Calculated properties

crystal  symmetry  system  functional  remark  result  expt.
Ga₄Pt₄Ca₃  I4̄2m  Ga-site Al, 1 in 12  SG4  -  density of states N(E) averaged over approximately EF ± 0.4 eV 0.334 states/eV per atom  -
AlMnSi  P4/nmm  (001)-oriented surface, 22.8 Å film  DFT (r2SCAN)  doubtful  surface formation energy 1.7 J/m²  -
Zn₄Be₂SSe₅  P3m1  neutral vacant S site, 48-atom cell  hybrid DFT (HSE06)  -  calculated widest band gap in the vicinity of the Fermi level 2.540 eV; calculated electronic gap between occupied and empty levels 2.540 eV  -
ZnHg₂O₃  Cmc2₁  (100)-oriented surface, 5.3 Å film  r2SCAN+D3(BJ)  -  E_vac − E_VBM 5.5 eV  -
YBaBSe₄  P2₁/m  Ba-site Sr, 1 in 8  hybrid DFT (HSE06)  -  substitution energy 0.5 eV  -
ilmenite lithium niobate  -  -  SevenNet-0 (machine-learned potential)  -  bulk modulus B0 76 GPa  LiNbO3 (trigonal, R3c): bulk modulus 117.38 GPa (single crystal, 298 K, Hill average of single-crystal constants, adiabatic, ultrasonic pulse)
TaSe2H  R3m  sheet, 1 layer  LAK  -  E_vac − E_CBM 3.5 eV  -
Mn₂SrBaO₅  P4/mmm  Mn-site Ni, 1 in 8  DFT (r2SCAN)  not the ground state  substitution energy 2.4 eV  -
Cu₆YGe₂  P4/mmm  neutral Cu-on-Ge antisite defect, 36-atom cell  hybrid DFT (HSE06)  -  density of states N(E) averaged over approximately EF ± 0.4 eV 0.272 states/eV per atom  -
half-Heusler RhHfAs  F4̄3m  (110)-oriented surface, 8.5 Å film  r2SCAN+SOC  -  surface formation energy 1.8 J/m²  -
YTiNbIr2  I-4m2  Ni substituting for Ir, 1 in 10  PET-OMat-S (machine-learned potential)  -  substitution energy 1.4 eV  -
Ga₃In₄As₇  P1  neutral vacant As site (site 2 of 7), 28-atom cell  r2SCAN+D3(BJ)  doubtful  net μ_spin per cell 0.333 Bohr magnetons; max. atomic spin moment ms 0.058 Bohr magnetons  -